DFT results

1. gas-phase reaction MoOF4 + Si(NH2)4 → MoO(NH2)F3 + SiF(NH2)3, second reactant: a molecular model of an amino group; surface modeled: silicon nitride: r2SCAN-D4//ωB97X-D3(BJ) (remark: not checked against measurements) activation enthalpy ΔH‡ at 298 K for the singlet pathway from isolated reactants -6.4 kJ mol⁻¹
2. the gas-phase reaction GaH2(NH2) → GaH + NH3: PBE0-D3(BJ) (remark: not checked against measurements) Δ‡H at 298 K (one step) 250.2 kJ mol⁻¹, one-step entropy change on activation at 298 K and 1 bar 10 J/(mol K)
3. gas-phase reaction GeH3(iPr) → GeH4 + propene: ωB97M-V (remark: not checked against measurements) Δ‡H at 298 K (one step) 394.4 kJ mol⁻¹, Gibbs activation energy of the one-step reaction at 298 K and 1 bar 392 kJ mol⁻¹, Gibbs activation energy of the one-step reaction at 500 K and 1 bar 391 kJ mol⁻¹, Gibbs activation energy of the one-step reaction at 700 K and 1 bar 390 kJ mol⁻¹, one-step entropy change on activation at 298 K and 1 bar 8 J/(mol K)
4. gas-phase reaction Hf(NEt2)4 → Hf(NHEt)(NEt2)3 + C2H4: PBE0-D3(BJ) (remark: not checked against measurements) Δ‡H at 298 K (one step) 258.3 kJ mol⁻¹, one-step entropy change on activation at 298 K and 1 bar -15 J/(mol K)
5. the gas-phase reaction MoOF4 + SiF(OSiH3)3 → Mo(OSi(OSiH3)3)F5, second reactant: a molecular model of a fluoride; surface modeled: silica: PBE0-D3(BJ)//ωB97X-D3(BJ) (ωB97X-V for some structures) (remark: not checked against measurements) activation enthalpy ΔH‡ at 298 K for the singlet pathway from isolated reactants 117.2 kJ mol⁻¹
6. gas-phase reaction MoOCl4 + SiH(OSiH3)3 → MoH(OSi(OSiH3)3)Cl4, second reactant: a molecular model of a hydride; surface modeled: silica: ωB97M-V//ωB97X-D3(BJ) (remark: not checked against measurements) activation enthalpy ΔH‡ at 298 K for the singlet pathway from isolated reactants 83.0 kJ mol⁻¹
7. gas-phase reaction BCl2(NMe2) → BHCl2 + MeN=CH2: r2SCAN-D4//PBE0-D3(BJ) (remark: not checked against measurements) Δ‡H at 298 K (one step) 262.6 kJ mol⁻¹
8. gas-phase reaction SiMe3(OEt) → SiHMe3 + MeCHO: ωB97M(2)//PBE0-D3(BJ) (remark: not checked against measurements) Δ‡H at 298 K (one step) 301.4 kJ mol⁻¹
9. gas-phase reaction InI3 + H2S → InI2(SH) + HI: CCSD(T)//PBE0-D3(BJ) (remark: not checked against measurements; the saddle lies below the separated products; the barrier from the reactants' complex may be much higher) Δ‡H (one step, 298 K, from separated reactants) 35.3 kJ mol⁻¹
10. gas-phase reaction SiH2I2 + H2O → SiHI2(OH) + H2: PBE0-D3(BJ) (remark: not checked against measurements; the barrier from the reactants' complex may be much higher) Δ‡H (one step, 298 K, from separated reactants) 125.0 kJ mol⁻¹, ΔS_act at 298 K, 1 bar (one step, reactants at infinite separation) -143 J/(mol K)
11. gas-phase reaction Y(NMe2)3 → YH(NMe2)2 + MeN=CH2: CCSD(T)//PBE0-D3(BJ) (remark: not checked against measurements; the saddle lies below the separated products) Δ‡H at 298 K (one step) 100.7 kJ mol⁻¹
12. the gas-phase reaction SiH2Cl2 + H2O → SiHCl2(OH) + H2: PBE0-D3(BJ) (remark: not checked against measurements; the barrier from the reactants' complex may be much higher) Δ‡H (one step, 298 K, from separated reactants) 123.8 kJ mol⁻¹, ΔS_act at 298 K, 1 bar (one step, reactants at infinite separation) -143 J/(mol K)
13. gas-phase reaction TaH5 + HF → TaH4F + H2: CCSD(T)//PBE0-D3(BJ) (remark: not checked against measurements; the reactants first form a complex; the barrier from the reactants' complex may be much higher) Δ‡H (one step, 298 K, from separated reactants) -36.2 kJ mol⁻¹
14. gas-phase reaction AlMe2(vinyl) → AlHMe2 + C2H2: r2SCAN-D4//PBE0-D3(BJ) (remark: not checked against measurements; the saddle lies below the separated products) Δ‡H at 298 K (one step) 179.9 kJ mol⁻¹
15. gas-phase reaction Fe(acac)2 + H2O → Fe(OH)(acac) + Hacac, acac: acetylacetonato: r2SCAN-D4//ωB97M-V (remark: not checked against measurements; the saddle lies below the separated products; the barrier from the reactants' complex may be much higher) Δ‡H (one step, 298 K, from separated reactants) 19.0 kJ mol⁻¹
16. the gas-phase ligand exchange Ru(C2H5)Cp(CO)2 + SiCl4 → RuCpCl(CO)2 + SiCl3CH2CH3: PW6B95-D3(BJ)//ωB97X-D3(BJ) (remark: not checked against measurements; part of the path wasn't followed, so the barrier may be higher) activation enthalpy ΔH‡ at 298 K for the singlet pathway from isolated reactants 133.8 kJ mol⁻¹
17. the gas-phase reaction GeMe3(StBu) → GeMe3(SH) + Me2C=CH2: CCSD(T)//PBE0-D3(BJ) (remark: not checked against measurements) Δ‡H at 298 K (one step) 245.8 kJ mol⁻¹
18. gas-phase silylation reaction TiCl₄ + Si₂H₆ → Ti(SiH₃)Cl₃ + SiH₃Cl: PBE0-D3(BJ)//ωB97X-D3(BJ) (remark: not checked against measurements) activation enthalpy ΔH‡ at 298 K for the singlet pathway from isolated reactants 156.2 kJ mol⁻¹
19. gas-phase reaction Al(tBu)3 → AlH(tBu)2 + Me2C=CH2: r2SCAN-D4//PBE0-D3(BJ) (remark: the same calculation in ωB97M-V missed its lab check) Δ‡H at 298 K (one step) 104.9 kJ mol⁻¹
20. gas-phase reaction Al(N(CH3)2)2(dmap) → Al(CH3N(CH2)CH2CH(CH3)O)(N(CH3)2) + HN(CH3)2, dmap: 1-dimethylamino-2-propoxide: ωB97M-V//PBE0-D3(BJ) (remark: this method missed its lab check on main-group barriers; the saddle lies below the separated products) one-step enthalpy of activation, 298 K 167.7 kJ mol⁻¹
21. gas-phase reaction ZrCp(OtBu)3 → ZrCp(OH)(OtBu)2 + Me2C=CH2: ωB97M-V//PBE0-D3(BJ) (remark: not checked against measurements) Δ‡H at 298 K (one step) 249.6 kJ mol⁻¹, Gibbs activation energy of the one-step reaction at 298 K and 1 bar 252 kJ mol⁻¹, Gibbs activation energy of the one-step reaction at 500 K and 1 bar 254 kJ mol⁻¹, Gibbs activation energy of the one-step reaction at 700 K and 1 bar 255 kJ mol⁻¹
22. gas-phase reaction AlMe2(OiPr) + NH3 → AlMe(NH2)(OiPr) + CH4: ωB97M-V//PBE0-D3(BJ) (remark: not checked against measurements; the barrier from the reactants' complex may be much higher) Δ‡H (one step, 298 K, from separated reactants) 27.3 kJ mol⁻¹, GTS − ΣG(separated reactants) at 298 K and 1 bar, one step 75 kJ mol⁻¹, GTS − ΣG(separated reactants) at 500 K and 1 bar, one step 106 kJ mol⁻¹, GTS − ΣG(separated reactants) at 700 K and 1 bar, one step 137 kJ mol⁻¹
23. gas-phase reaction Y(NMe2)3 + NH3 → Y(NH2)(NMe2)2 + HNMe2: ωB97M-V//PBE0-D3(BJ) (remark: not checked against measurements; the saddle lies below the separated products; the reactants first form a complex; the barrier from the reactants' complex may be much higher) Δ‡H (one step, 298 K, from separated reactants) -55.8 kJ mol⁻¹, GTS − ΣG(separated reactants) at 298 K and 1 bar, one step -11 kJ mol⁻¹, GTS − ΣG(separated reactants) at 500 K and 1 bar, one step 20 kJ mol⁻¹, GTS − ΣG(separated reactants) at 700 K and 1 bar, one step 50 kJ mol⁻¹
24. gas-phase reaction Si(nPr)(OMe)3 + HF → SiF(OMe)3 + C3H8: ωB97M(2)//PBE0-D3(BJ) (remark: not checked against measurements; the barrier from the reactants' complex may be much higher) Δ‡H (one step, 298 K, from separated reactants) 136.7 kJ mol⁻¹